Calculated properties

Compound  System  Functional  Remark  Result
pair of neutral Ni and Ba atoms in vacuum  lowest-energy state found, with respect to the isolated atoms  scalar-relativistic r²SCAN  not checked against measurements  V(r = 0.3 Å) 9388.1 eV; V(r = 0.35 Å) 6303.4 eV; V(r = 0.4 Å) 4421.7 eV; V(r = 0.45 Å) 3114.9 eV; V(r = 0.5 Å) 2220.7 eV; V(r = 0.6 Å) 1212.0 eV
CH₂* → CH* + H* on Co/Si-terminated CoSi(100)  -  harmonic transition-state theory on r²SCAN+rVV10//rev-vdW-DF2  the same calculation in rev-vdW-DF2 missed its lab check on barriers; the slab's lower magnetic state isn't used  log10 k_fwd (s⁻¹) at 200 °C 7.8; log10 k_fwd (s⁻¹) at 300 °C 8.7; log10 k_fwd (s⁻¹) at 400 °C 9.4; log10 of the backward rate constant in site⁻¹ s⁻¹ at 300 °C and unit coverages 8.7
gas-phase dissociative electron attachment e⁻ + Al(allyl)3 → Al(allyl)2⁻ + allyl  -  ωB97M-V//ωB97X-D3(BJ)  not checked against measurements  thermochemical threshold at 0 K 1.51 eV
oxidation of the Si-Sn bond in the SiGeSn cluster model SiH₂(OH)-SnH₃ by aqueous peracetic acid  explicit solvation by 3 extra H2O, etchant conc. 1 M, nonconcerted oxidation, alternate mechanism to the lowest found  r²SCAN-D4/SMD//B3LYP-D4  this method missed its lab check; the vibrations don't confirm a saddle  activation free energy at 25 °C (largest rise from the reactants or any earlier minimum) 60.8 kJ/mol
amorphous InGaZnO_x (In/Ga/Zn molar ratio 10/1/1)  O atom (bonded to 4 In at 2.17 to 2.33 Å), non-defective cell, melt-quench realization 1  HSE06 on r²SCAN geometries  such values missed their lab check; a learned potential made the glass  nuclear quadrupole coupling constant C_Q of ¹⁷O -2.95 MHz
gaseous SnH2(NMe2)2  name: bis(dimethylamido)dihydridotin  PBE0-D3(BJ)//ωB97X-D3(BJ)  not checked against measurements; the ion is at best metastable  EA_adiab 0.06 eV; negative-ion vertical detachment energy 1.29 eV
the gas-phase dissociation PMe2(OtBu) → PMe(OtBu) + CH3  -  B2GP-PLYP-D3(BJ)//ωB97X-D3(BJ)  not checked against measurements  bond dissociation energy at 0 K 2.94 eV
a single B adatom on Ag(111)  -  r²SCAN+rVV10  this method missed its lab check on barriers  adatom migration barrier for hopping in the most favorable direction 0.051 eV